DFT results

CaSeF<sub>6</sub> in C2/m
functional: HSE
onset energy of strong light absorption (abs. coeff. 10/μm): 6.067 eV
reflectance R at λ = 589 nm: 5.018 %
refractive index at 589 nm: 1.577
optical constant k at λ = 589 nm: 0.000
refractive index at 193 nm: 2.581
optical constant k at λ = 193 nm: 1.647

8H-SiC, +3.6% shear strain between [11-20] and [1-100]
functional: GW (G₀W₀@HSE06)
onset energy of strong light absorption (abs. coeff. 10/μm): 5.751 eV
reflectance R at λ = 589 nm: 18.83 %
refractive index at 589 nm: 2.533
optical constant k at λ = 589 nm: 0.000
refractive index at 193 nm: 3.674
optical constant k at λ = 193 nm: 0.494
measured: unstrained SiC (hexagonal, P63mc): refractive index = 2.63 (300 K)

NbAlF<sub>8</sub> in Amm2
functional: rev-vdW-DF2
onset energy of strong light absorption (abs. coeff. 10/μm): 5.725 eV
reflectance R at λ = 589 nm: 5.548 %
refractive index at 589 nm: 1.616
optical constant k at λ = 589 nm: 0.000
refractive index at 193 nm: 2.107
optical constant k at λ = 193 nm: 1.010

Sc4P2SbAsO16 in Immm, +2.4% uniaxial strain along [010]
functional: r²SCAN
onset energy of strong light absorption (abs. coeff. 10/μm): 5.017 eV
reflectance R at λ = 589 nm: 12.59 %
refractive index at 589 nm: 2.100
optical constant k at λ = 589 nm: 0.003
refractive index at 193 nm: 2.174
optical constant k at λ = 193 nm: 0.904

BeCd2Te3 in Cmc21
functional: r²SCAN
onset energy of strong light absorption (abs. coeff. 10/μm): 2.910 eV
reflectance R at λ = 589 nm: 26.68 %
refractive index at 589 nm: 3.136
optical constant k at λ = 589 nm: 0.045
refractive index at 193 nm: 1.567
optical constant k at λ = 193 nm: 2.361

Y<sub>2</sub>Sr<sub>2</sub>O<sub>5</sub> in P4/mmm
functional: HSE
onset energy of strong light absorption (abs. coeff. 10/μm): 5.433 eV
reflectance R at λ = 589 nm: 9.924 %
refractive index at 589 nm: 1.920
optical constant k at λ = 589 nm: 0.000
refractive index at 193 nm: 2.546
optical constant k at λ = 193 nm: 0.676

Sn<sub>4</sub>HfS<sub>4</sub>Se<sub>6</sub> in P3m1, +2% biaxial strain in the (0001) plane
functional: evGW@r²SCAN
onset energy of strong light absorption (abs. coeff. 10/μm): 2.552 eV
reflectance R at λ = 589 nm: 28.91 %
refractive index at 589 nm: 3.324
optical constant k at λ = 589 nm: 0.087
refractive index at 193 nm: 2.560
optical constant k at λ = 193 nm: 2.204

Al<sub>2</sub>SiO<sub>5</sub> in Pnnm
functional: r²SCAN
onset energy of strong light absorption (abs. coeff. 10/μm): 7.804 eV
reflectance R at λ = 589 nm: 5.671 %
refractive index at 589 nm: 1.625
optical constant k at λ = 589 nm: 0.000
refractive index at 193 nm: 1.808
optical constant k at λ = 193 nm: 0.036
measured: refractive index = 1.638 (andalusite, single crystal, at 589 nm, mean of principal indices)

BaNiCl6 in R-3m, at 4 GPa
functional: r²SCAN
onset energy of strong light absorption (abs. coeff. 10/μm): 0.902 eV
refractive index at 589 nm: 1.625
optical constant k at λ = 589 nm: 1.428
refractive index at 193 nm: 1.923
optical constant k at λ = 193 nm: 0.034

Li<sub>3</sub>AsO<sub>4</sub> in P-43n, -1.5% biaxial strain in the (001) plane
functional: PBE0-1/3
onset energy of strong light absorption (abs. coeff. 10/μm): 8.469 eV
reflectance R at λ = 589 nm: 5.408 %
refractive index at 589 nm: 1.606
optical constant k at λ = 589 nm: 0.000
refractive index at 193 nm: 1.744
optical constant k at λ = 193 nm: 0.000

GaBi<sub>3</sub>S<sub>3</sub>Te<sub>3</sub> in Pm, +1.2% biaxial strain in the (001) plane
functional: rev-vdW-DF2
onset energy of strong light absorption (abs. coeff. 10/μm): 1.373 eV
reflectance R at λ = 589 nm: 53.62 %
refractive index at 589 nm: 5.153
optical constant k at λ = 589 nm: 2.565
refractive index at 193 nm: 1.138
optical constant k at λ = 193 nm: 1.362

SrVSbO6 in P1
functional: r²SCAN
onset energy of strong light absorption (abs. coeff. 10/μm): 2.773 eV
reflectance R at λ = 589 nm: 17.28 %
refractive index at 589 nm: 2.421
optical constant k at λ = 589 nm: 0.049
refractive index at 193 nm: 1.953

delafossite AgAlO2 in R-3m, +0.75% uniaxial strain along [11-20]
functional: GGA-PBEsol
onset energy of strong light absorption (abs. coeff. 10/μm): 2.877 eV
reflectance R at λ = 589 nm: 21.59 %
refractive index at 589 nm: 2.736
optical constant k at λ = 589 nm: 0.000
refractive index at 193 nm: 0.934
optical constant k at λ = 193 nm: 0.842

Bi<sub>2</sub>MgO<sub>6</sub> in P4<sub>2</sub>/mnm, -1% biaxial strain in the (001) plane
functional: HSE
onset energy of strong light absorption (abs. coeff. 10/μm): 3.088 eV
reflectance R at λ = 589 nm: 16.97 %
refractive index at 589 nm: 2.387
optical constant k at λ = 589 nm: 0.166
refractive index at 193 nm: 1.894
optical constant k at λ = 193 nm: 0.670

NiAs-type BaO, -0.8% biaxial strain in the (11-20) plane
functional: evGW0@r²SCAN
onset energy of strong light absorption (abs. coeff. 10/μm): 5.099 eV
reflectance R at λ = 589 nm: 11.49 %
refractive index at 589 nm: 2.025
optical constant k at λ = 589 nm: 0.000
refractive index at 193 nm: 2.395
optical constant k at λ = 193 nm: 0.904
measured: unstrained BaO (Fm-3m): refractive index = 1.98 (at 589 nm, made by fusion)

Cu<sub>2</sub>SO<sub>3</sub> in P2<sub>1</sub>/c, +1.6% biaxial strain in the (010) plane, other dimensions held
functional: HSE
onset energy of strong light absorption (abs. coeff. 10/μm): 3.707 eV
reflectance R at λ = 589 nm: 13.32 %
refractive index at 589 nm: 2.150
optical constant k at λ = 589 nm: 0.000
refractive index at 193 nm: 1.960
optical constant k at λ = 193 nm: 0.899

orthorhombic CaZrO3 in Pnma, +0.8% uniaxial strain along [010]
functional: GGA-PBEsol
onset energy of strong light absorption (abs. coeff. 10/μm): 4.382 eV
reflectance R at λ = 589 nm: 15.04 %
refractive index at 589 nm: 2.267
optical constant k at λ = 589 nm: 0.000
refractive index at 193 nm: 2.071
optical constant k at λ = 193 nm: 1.529
measured: unstrained CaZrO3 (orthorhombic perovskite, Pnma): refractive index = 2.06 (at 589 nm, greatest principal value)

TiK2Br4I2 in C2/m, at 3 GPa
functional: r²SCAN
onset energy of strong light absorption (abs. coeff. 10/μm): 1.592 eV
reflectance R at λ = 589 nm: 21.65 %
refractive index at 589 nm: 2.182
optical constant k at λ = 589 nm: 1.008
refractive index at 193 nm: 1.921
optical constant k at λ = 193 nm: 0.331

Nb<sub>2</sub>CdO<sub>6</sub> in C2/m, -2.4% biaxial strain in the (001) plane
functional: DSH
onset energy of strong light absorption (abs. coeff. 10/μm): 6.620 eV
reflectance R at λ = 589 nm: 11.34 %
refractive index at 589 nm: 2.015
optical constant k at λ = 589 nm: 0.000
refractive index at 193 nm: 2.754
optical constant k at λ = 193 nm: 0.039

Be<sub>2</sub>ZnS<sub>3</sub> in Cc
functional: optB86b-vdW
onset energy of strong light absorption (abs. coeff. 10/μm): 4.430 eV
reflectance R at λ = 589 nm: 19.07 %
refractive index at 589 nm: 2.551
optical constant k at λ = 589 nm: 0.000
refractive index at 193 nm: 3.248
optical constant k at λ = 193 nm: 2.285

SnCdO<sub>3</sub> in R-3c, +2% biaxial strain in the (0001) plane
functional: LAK
onset energy of strong light absorption (abs. coeff. 10/μm): 3.382 eV
reflectance R at λ = 589 nm: 14.09 %
refractive index at 589 nm: 2.200
optical constant k at λ = 589 nm: 0.053
refractive index at 193 nm: 2.259
optical constant k at λ = 193 nm: 0.666

AlScGa<sub>4</sub>Y<sub>2</sub>N<sub>8</sub> in Amm2
functional: revTPSS
onset energy of strong light absorption (abs. coeff. 10/μm): 3.080 eV
reflectance R at λ = 589 nm: 24.12 %
refractive index at 589 nm: 2.928
optical constant k at λ = 589 nm: 0.087
refractive index at 193 nm: 2.041
optical constant k at λ = 193 nm: 1.934

AlLiSe2 in Aem2
functional: DSH
onset energy of strong light absorption (abs. coeff. 10/μm): 4.988 eV
reflectance R at λ = 589 nm: 13.74 %
refractive index at 589 nm: 2.178
optical constant k at λ = 589 nm: 0.000
refractive index at 193 nm: 3.079
optical constant k at λ = 193 nm: 1.172

Bi<sub>2</sub>Ba<sub>2</sub>O<sub>5</sub> in Ima2
functional: GGA-PBEsol
onset energy of strong light absorption (abs. coeff. 10/μm): 2.524 eV
reflectance R at λ = 589 nm: 23.06 %
refractive index at 589 nm: 2.805
optical constant k at λ = 589 nm: 0.322
refractive index at 193 nm: 1.921
optical constant k at λ = 193 nm: 1.187

Cd2Pb3S3Se2 in R-3m
functional: r²SCAN
onset energy of strong light absorption (abs. coeff. 10/μm): 2.019 eV
reflectance R at λ = 589 nm: 43.42 %
refractive index at 589 nm: 4.745
optical constant k at λ = 589 nm: 0.734
refractive index at 193 nm: 1.088
optical constant k at λ = 193 nm: 1.678

HfPtS3Te in P3m1, +1.5% uniaxial strain along [0001]
functional: r²SCAN+rVV10
onset energy of strong light absorption (abs. coeff. 10/μm): 1.458 eV
reflectance R at λ = 589 nm: 37.09 %
refractive index at 589 nm: 3.497
optical constant k at λ = 589 nm: 1.418
refractive index at 193 nm: 2.314
optical constant k at λ = 193 nm: 2.010

CsCl-type SrTe in Pm-3m, at 3 GPa
functional: GGA-PBEsol
onset energy of strong light absorption (abs. coeff. 10/μm): 1.625 eV
reflectance R at λ = 589 nm: 30.12 %
refractive index at 589 nm: 3.234
optical constant k at λ = 589 nm: 0.765
refractive index at 193 nm: 1.646
optical constant k at λ = 193 nm: 2.349
measured: SrTe (Fm-3m) at ambient pressure: refractive index = 2.41 (at 589 nm)

cotunnite HfO2 in Pnma
functional: BEEF-vdW
onset energy of strong light absorption (abs. coeff. 10/μm): 5.061 eV
reflectance R at λ = 589 nm: 17.40 %
refractive index at 589 nm: 2.432
optical constant k at λ = 589 nm: 0.000
refractive index at 193 nm: 3.207
optical constant k at λ = 193 nm: 1.017
measured: HfO2 (phase not stated): refractive index = 1.95 (infrared)

ReCs<sub>2</sub>F<sub>6</sub> in P-3m1
functional: r²SCAN
onset energy of strong light absorption (abs. coeff. 10/μm): 6.390 eV
reflectance R at λ = 589 nm: 5.486 %
refractive index at 589 nm: 1.612
optical constant k at λ = 589 nm: 0.000
refractive index at 193 nm: 2.195
optical constant k at λ = 193 nm: 0.180

HF3 in P21/m
functional: rev-vdW-DF2
onset energy of strong light absorption (abs. coeff. 10/μm): 3.244 eV
reflectance R at λ = 589 nm: 3.896 %
refractive index at 589 nm: 1.492
optical constant k at λ = 589 nm: 0.000
refractive index at 193 nm: 1.493
optical constant k at λ = 193 nm: 0.044

BSe in Fmm2
functional: r²SCAN+rVV10
onset energy of strong light absorption (abs. coeff. 10/μm): 3.655 eV
reflectance R at λ = 589 nm: 22.18 %
refractive index at 589 nm: 2.780
optical constant k at λ = 589 nm: 0.000
refractive index at 193 nm: 2.495
optical constant k at λ = 193 nm: 2.659

orthorhombic PbCsBr<sub>3</sub> in Pnma, -1.6% uniaxial strain along [010]
functional: rSCAN
onset energy of strong light absorption (abs. coeff. 10/μm): 4.169 eV
reflectance R at λ = 589 nm: 12.66 %
refractive index at 589 nm: 2.104
optical constant k at λ = 589 nm: 0.000
refractive index at 193 nm: 1.239
optical constant k at λ = 193 nm: 1.469